Calculated properties

[LAK on r²SCAN geometries] a-InGaZnO (In:Ga:Zn = 3:2:1), O atom (bonded to 1 In, 2 Ga and 1 Zn at 1.88 to 2.25 Å), pristine structure from quench run 5 (remark: such values missed their lab check; a learned potential made the glass): electric quadrupole coupling constant C_Q of the O-17 nucleus = 3.45 MHz